{"formula": "CuAl2-type In2Ag", "xc": "HSE06", "formation energy [eV atom⁻¹]": 0.0}
{"formula": "CuCaTeF", "sg": "P4/nmm", "xc": "HSE06", "formation energy [eV atom⁻¹]": -2.0}
{"formula": "LaOH", "sg": "F-43m", "xc": "PBEsol", "formation energy [eV atom⁻¹]": -2.3}
{"formula": "SnAg2GeBr6", "sg": "R3", "xc": "PBEsol+D3(BJ)", "remark": "doubtful: it includes the strain energy of another functional's geometry", "formation energy [eV atom⁻¹]": -0.6}